Calculated properties

When trigonal Pd4Mg3Y2 [P-3m1, no. 164] is calculated with r2SCAN meta-GGA, the electrons per atom (filled shells, Y 4d) is 2.2, the band centre from the Fermi level (filled shells, Y 4d) is -2.50 eV, the electrons per atom (filled shells, Pd 4d) is 9.4 and the band centre from the Fermi level (filled shells, Pd 4d) is -3.28 eV.

We ran r2SCAN meta-GGA on VCrAl [C2/m] and found that its electrons per atom (filled shells, V 3d) is 3.9, its band centre from the valence band top (filled shells, V 3d) is -1.49 eV, its electrons per atom (filled shells, Cr 3d) is 5.1, its band centre from the valence band top (filled shells, Cr 3d) is -1.95 eV, its electrons per atom (filled shells, Al 3p) is 2.4 and its band centre from the valence band top (filled shells, Al 3p) is -3.36 eV.